First-principles data

- CoPt in C2/m: r2SCAN meta-GGA calculated E_g^SOC 0.00 eV [observed: CoPt (phase not stated): band gap 0 eV (metallic, no gap)]
- tetragonal K8CaTe6 in I-42m, no. 121: r²SCAN+rVV10 calculated E_g^SOC 0.00 eV
- V4Rh4Ir5 in I4/m: r2SCAN meta-GGA calculated E_g^SOC 0.00 eV
- monoclinic Hf6CO in C2/m, no. 12: r2SCAN meta-GGA calculated E_g^SOC 0.00 eV
- orthorhombic Cs4AgAu3 in Pmm2, no. 25: HSE06 hybrid DFT calculated E_g^SOC 0.00 eV
- monoclinic Y4GeSiTe2 in P2/m, no. 10: HSE06 hybrid DFT calculated E_g^SOC 0.00 eV
- rhombohedral Ba2NiIr in R3m, no. 160: r²SCAN+rVV10 calculated E_g^SOC 0.00 eV
- trigonal Sr3La2Pt4Zn2 in P-3m1, no. 164: r²SCAN+rVV10 calculated E_g^SOC 0.00 eV
- Na3Tl2TaSe6 in C2/m: r²SCAN+rVV10 calculated E_g^SOC 0.00 eV
- tetragonal MnPdPtZn in I-4m2, no. 119: r2SCAN meta-GGA calculated E_g^SOC 0.00 eV
- monoclinic Mg8RhAu2 in C2/m, no. 12: r2SCAN meta-GGA calculated E_g^SOC 0.00 eV
- cubic NaInGe in F-43m, no. 216: HSE06 hybrid DFT calculated E_g^SOC 0.00 eV
- tetragonal SnSbO4 in I4_1md, no. 109: HSE06 hybrid DFT calculated E_g^SOC 0.00 eV
- NiSnAs in P21/c: r2SCAN meta-GGA calculated E_g^SOC 0.00 eV
- tetragonal YRh2IrC in P4/mmm, no. 123: HSE06 hybrid DFT calculated E_g^SOC 0.00 eV
- rhombohedral ScTaN2 in R3m, no. 160: r2SCAN meta-GGA calculated E_g^SOC 0.00 eV
- tetragonal La4SnTe3 in I4/mmm, no. 139: HSE06 hybrid DFT calculated E_g^SOC 0.00 eV
- NbFe4Pt in F-43m: r2SCAN meta-GGA calculated E_g^SOC 0.00 eV
- Rh4Ir5 in Immm: r2SCAN meta-GGA calculated E_g^SOC 0.00 eV
- SrTa3Se6 in P63/mcm: HSE06 hybrid DFT calculated E_g^SOC 0.00 eV
- tetragonal Ho2Re3Si5 in P4/mnc, no. 128: r2SCAN meta-GGA (remark: 4f levels left out) calculated E_g^SOC 0.00 eV
- hexagonal LaPdAuSn in P-6m2, no. 187: r2SCAN meta-GGA calculated E_g^SOC 0.00 eV
- cubic Y12Ni6Te in Im-3, no. 204: r2SCAN meta-GGA calculated E_g^SOC 0.00 eV
- orthorhombic Ca5Pt2Ag2 in Cmce, no. 64: r2SCAN meta-GGA calculated E_g^SOC 0.00 eV